Calculations on an ordered monolayer of the alcohol C18H38O (R-OH → RO* + H*, R = octadecyl, H* on a surface anion) on clean Cu2O(111) surface (3.23 molecules per nm², 1 per cell) with r2SCAN+rVV10 on rev-vdW-DF2 geometries (remark: this kind of calculation missed its lab check; such changes were mostly too negative; a non-stoichiometric surface may be more stable; protons moved, so the layer isn't quite the equation's product; includes a rearrangement of the surface) yield a change in work function on coating (the step in the vacuum level, with no band bending) of -1.96 eV.
With rev-vdW-DF2, we obtain for an ordered monolayer of the carboxylic acid C13H23F3O2 (R-COOH → RCOO* + ½ H2, R = 12,12,12-trifluorododecyl) on bare Ru(0001) (3.17 molecules per nm², 1 per cell) (remark: this kind of calculation missed its lab check; such changes were mostly too negative) a change in work function on coating of -0.21 eV.
With BEEF-vdW on rev-vdW-DF2 geometries, we obtain for an ordered monolayer of the silanetriol C12H12O3Si (O-H* + R-Si(OH)3 → O-Si(OH)2R* + H2O, R = biphenyl-4-yl) on hydroxylated α-Al2O3(0001), with 15.3 bridging OH per nm² (5.11 molecules per nm², 2 per cell) (remark: this kind of calculation missed its lab check; such changes were mostly too negative; the silanes aren't cross-linked) a change in work function on coating (the step in the vacuum level, with no band bending) of 1.04 eV.
Calculations on an ordered monolayer of the carboxylic acid C9H18O2 (R-COOH → RCOO* + ½ H2, R = octyl) on clean W(110) (4.04 molecules per nm², 2 per cell) with rev-vdW-DF2 (remark: this kind of calculation missed its lab check; such changes were mostly too negative; a carboxylate has bent over, and binds through its carbon too) yield a change in work function on coating of -1.55 eV.
Calculations on an ordered monolayer of the carboxylic acid C13H23F3O2 (R-COOH → RCOO* + H*, R = 12,12,12-trifluorododecyl, H* on a surface anion) on adsorbate-free monoclinic HfO2(-111) surface (4.58 molecules per nm², 2 per cell) with rev-vdW-DF2 (remark: this kind of calculation missed its lab check; such changes were mostly too negative) yield a change in work function on coating (the step in the vacuum level, with no band bending) of 1.25 eV.
With optB88-vdW on rev-vdW-DF2 geometries, we obtain for an ordered monolayer of the phosphonic acid C12H27O3P (R-PO(OH)2 → RPO3* + H2, R = dodecyl) on bare TiN(100) (4.48 molecules per nm², 2 per cell) (remark: this kind of calculation missed its lab check; such changes were mostly too negative; noisy by about 0.05 eV) a change in work function on coating of 1.86 eV.
With r2SCAN+rVV10 on rev-vdW-DF2 geometries, we obtain for an ordered monolayer of the alkyne C10H18 (R-C≡CH → RCC* + ½ H2, R = octyl) on clean Cu(100) (4.51 molecules per nm², 2 per cell) (remark: this kind of calculation missed its lab check; such changes were mostly too negative) a change in work function on coating of -1.80 eV.
Calculations on an ordered monolayer of the sulfonic acid C4H10O3S (R-SO3H → RSO3* + H*, R = butyl, H* on a surface anion) on bare anatase TiO2(101) (3.45 molecules per nm², 2 per cell) with BEEF-vdW on rev-vdW-DF2 geometries (remark: this kind of calculation missed its lab check; such changes were mostly too negative) yield a change in work function on coating (the step in the vacuum level, with no band bending) of -0.90 eV.
Calculations on an ordered monolayer of the sulfonic acid C18H38O3S (R-SO3H → RSO3* + ½ H2, R = octadecyl) on clean Mo(110) (3.58 molecules per nm², 1 per cell) with BEEF-vdW on rev-vdW-DF2 geometries (remark: this kind of calculation missed its lab check; such changes were mostly too negative) yield a change in work function on coating of -2.54 eV.
With rev-vdW-DF2, we obtain for an ordered monolayer of the thiol C2H6S (R-SH → RS* + H*, R = ethyl, H* on a surface anion) on bare monoclinic WO3(001) (3.69 molecules per nm², 2 per cell) (remark: this kind of calculation missed its lab check; such changes were mostly too negative; protons moved, so the layer isn't quite the equation's product) a change in work function on coating (the step in the vacuum level, with no band bending) of -1.95 eV.
Calculations on an ordered monolayer of the phosphonic acid C8H19O3P (R-PO(OH)2 → RPO3H* + ½ H2, R = octyl) on clean Co(0001) (4.76 molecules per nm², 1 per cell) with r2SCAN+rVV10 on rev-vdW-DF2 geometries (remark: this kind of calculation missed its lab check; such changes were mostly too negative) yield a change in work function on coating of -1.73 eV.